First-principles data

ScTlS2 (space group R-3m); DFT (r2SCAN); calculated minimum direct band gap: 1.930 eV
C18H12N4 (space group P-1), at 1 GPa; HSE06+D3; calculated minimum direct band gap: 2.214 eV